Calculated properties

HISS gives a germanium vacancy (V_Ge) in the vicinity of the Ge(001)-GeO2 interface (0.9 Å into the Ge from interface 1, at a site bonded to 2 Ge + 2 O) (remark: one site in one model; a metastable level in HSE06; includes a wider rearrangement of the stack; the carrier is trapped on other atoms nearby; not converged with the cell's size; the same calculation in HSE06 missed its lab check) a Fermi energy relative to the Ge VBM at which charge states -1 and -2 are equally stable of 0.61 eV.